First-principles data

Formula & Space group & Case & Functional & Remark & Result \\
\hline
KNaTl$_2$I$_4$ (potassium sodium thallium iodide) & P2/m & +3% uniaxial strain along [100] & r²SCAN & without LO-TO splitting & ω$_{max}$(Γ) 125 cm^-1 \\
Ca2N2H & C2/c & - & r²SCAN & - & calculated density 2.452 g/cm³; mean distance to the closest neighbouring atom 1.899 Å; lattice parameter a 12.38 Å; unit cell dimension b 4.079 Å; c 6.151 Å; cell angle beta (conventional cell) 107.7 ° \\
monoclinic aluminum niobate & - & - & B3PW91 & - & calculated E$_g$ 5.41 eV \\
intermetallic Ba$_2$SrLa$_3$Ca$_6$ & I4mm & +3% biaxial strain in the (110) plane & r²SCAN+SOC & - & average volume per atom 47.5 Å3/atom \\
Y$_2$NO & R$\bar{3}$m & - & MACE-MPA-0 (machine-learned potential) & - & average volume per atom 14.4 Å3/atom \\
intermetallic WRuIrRh & F222 & - & r²SCAN & - & average volume per atom 14.2 Å3/atom \\
Ge$_4$AsP$_3$ & I4mm & - & HSE06 & - & lowest ω$_{opt}$(Γ) (< 0 if imaginary) 78.11 cm^-1 \\
TiVB$_4$ (titanium vanadium boride) & P6/mmm & - & AM05 & - & D(E) averaged from about 0.2 eV below to about 0.2 eV above E$_F$ 0.313 states/eV per atom \\
ScBiSe & I4/mmm & - & SOGGA11 & - & lowest ω$_{opt}$(Γ) (< 0 if imaginary) -36.51 cm^-1 \\
Mg$_2$LiInS$_4$ (magnesium lithium indium sulfide) & I$\bar{4}$2m & - & PBEsol & - & lowest ω$_{opt}$(Γ) (< 0 if imaginary) 99.77 cm^-1; one-third of the trace of the high-frequency dielectric tensor 4.597; static refractive index n(0) averaged over directions 2.144; double refraction (n$_e$ − n$_o$) 0.031 \\
SrNi$_2$F$_6$ (strontium nickel fluoride) & P$\bar{3}$1m & - & HSE06 & doubtful & reciprocal of the direction-averaged inverse hole effective mass 7.641 m_e \\
Ga$_4$TeSe$_2$S & Pm & - & r²SCAN+D3(BJ) & - & reciprocal of the direction-averaged inverse hole effective mass 0.356 m_e \\
L12 PtPd$_3$ & Pm$\bar{3}$m & -3% biaxial strain in the (001) plane, other dimensions held & EAM (force field) & without LO-TO splitting & ω$_{max}$(Γ) 242 cm^-1 \\
3R-MoSSe & R3m & +0.75% biaxial strain in the (0001) plane & GFN1-xTB (tight binding) & doubtful: it relaxed to a cell whose proportions differ from the given one's by over 8% & average volume per atom 19.0 Å3/atom \\
Ba$_2$AgP (barium silver phosphide) & R$\bar{3}$m & - & HSE06 & - & Debye temperature Θ$_D$ from the average sound velocity 160.7 K \\
Cu$_2$HgSnSe$_2$Te$_2$ & Fmm2 & - & r²SCAN & - & formation energy per atom -0.25 eV/atom \\